Simulation summary

compound & space group & system & functional & remark & result \\
\hline
Ba$_2$YSbO$_6$ & No. 225 & fixed Ba$_2$ScSbO$_6$ cell & HSE06 & - & computed band gap E$_g$ 6.44 eV \\
RbLi2InBr5Cl & P1 & at 1 GPa & HSE06 & - & computed band gap E$_g$ 4.25 eV \\
TiGaSi & Cmcm & -1.2% biaxial strain in the (001) plane & r²SCAN & - & density of states N(E) averaged over approximately E$_F$ ± 0.2 eV 0.477 states/eV per atom; elastic strain energy 3.110 meV/atom; average in-plane stress (tensile positive) -2.991 GPa \\
Ge$_3$C & No. 166 & - & HSE06 & - & density of states N(E) averaged over approximately E$_F$ ± 0.2 eV 0.053 states/eV per atom \\
Fe2Pd3Cu & P4/mmm & - & SevenNet-l3i5 (machine-learned potential) & - & second-order elastic constant C$_{44}$ 87.06 GPa; ν$_{VRH}$ 0.376; polycrystalline longitudinal sound velocity 5.835 km s⁻¹; transverse wave speed c$_T$ in a polycrystalline solid 2.604 km s⁻¹; Debye temperature from elastic wave velocities 364.0 K \\
Cd$_3$ZnS$_3$Te & No. 156 & +1.5% equibiaxial strain in (0001) & PBE0 & - & computed band gap E$_g$ 1.36 eV \\
Ag$_2$Cu$_2$TiS$_4$ & No. 121 & - & PBEsol & - & lowest q = 0 optical phonon frequency ν$_{opt}$ (minus sign if imaginary) 51.98 cm-1; average electronic part of the relative permittivity 8.521; Tr(κ$_L$)/3 at 300 K 1.050 W/mK; κ$_{ph}$(300 K) perpendicular to the c axis 1.228 W/mK; κ$_L$ along the c axis at 300 K 0.694 W/mK; average lattice thermal conductivity of the isotopically pure crystal at 300 K 1.053 W/mK \\
Co$_2$RhAl$_3$ & No. 123 & - & MACE-MPA-0 (machine-learned potential) & - & lowest q = 0 optical phonon frequency ν$_{opt}$ (minus sign if imaginary) 125.6 cm-1 \\
InGa$_3$Te$_3$S & No. 156 & - & PBEsol+D3(BJ) & doubtful: it includes the strain energy of another functional's geometry & formation energy per atom -0.33 eV per atom \\
MoIr2Al & P4/mmm & - & SCAN+rVV10 & - & density of states N(E) averaged over approximately E$_F$ ± 0.2 eV 0.234 states/eV per atom; mean Fermi speed 8.476 10⁵ m/s \\
NaLuPo$_2$ & No. 166 & - & DD-PBE0 & - & computed lowest direct bandgap 1.993 eV \\
TlHSe & I4mm & - & rev-vdW-DF2 & doubtful & effective mass of electrons 0.44 mₑ \\
MgPb2Sn2Te5 & Imm2 & - & SevenNet-l3i5 (machine-learned potential) & - & lowest q = 0 optical phonon frequency ν$_{opt}$ (minus sign if imaginary) -34.71 cm-1 \\
K$_2$AuBr$_3$Cl & No. 38 & - & r2SCAN+SOC & - & alloy formation enthalpy from the P4/mmm parent compounds K$_2$AuBr$_4$ and K$_2$AuCl$_4$ 0.149 meV/atom \\
BaCaIr2N2 & P-4m2 & - & r2SCAN+SOC & - & density of states N(E) averaged over approximately E$_F$ ± 0.2 eV 0.307 states/eV per atom \\
LaPd$_2$Ga & No. 166 & - & MACE-MPA-0 (machine-learned potential) & - & formation energy per atom -0.84 eV per atom \\
TaAu$_3$ & No. 123 & - & vdW-DF3-opt2 & - & atomic volume 17.4 A^3/atom \\
Hf$_2$SnGeO$_8$ & No. 21 & - & PBEsol & - & lowest q = 0 optical phonon frequency ν$_{opt}$ (minus sign if imaginary) 108.6 cm-1; average electronic part of the relative permittivity 4.238; directionally averaged long-wavelength refractive index 2.058 \\
MgCdZnSe$_3$ & No. 1 & - & r²SCAN & - & formation energy per atom -1.02 eV per atom \\
wolframite-type scandium tantalate & - & uniaxial strain ε = -3% along [010] & AK13 & - & average electronic part of the relative permittivity 4.661; directionally averaged long-wavelength refractive index 2.159 \\
Ba$_4$As$_2$HBr & No. 166 & - & MGGAC & doubtful & reciprocal of the direction-averaged inverse hole effective mass 2.034 mₑ \\
W$_3$NbC$_4$ & No. 35 & - & PET-MAD-S 1.6 (machine-learned potential) & - & shear modulus (VRH average) 206.2 GPa; VRH-averaged elastic modulus E 502.1 GPa; ν$_{VRH}$ 0.218; polycrystalline longitudinal sound velocity 6.546 km s⁻¹; transverse wave speed c$_T$ in a polycrystalline solid 3.932 km s⁻¹; Debye temperature from elastic wave velocities 586.2 K \\
Ti$_5$S$_4$ & No. 87 & - & HSE06 & - & formation energy per atom -1.39 eV per atom \\
NiCuSn$_4$ & No. 123 & - & LDA (VWN) & - & density of states N(E) averaged over approximately E$_F$ ± 0.4 eV 0.426 states/eV per atom \\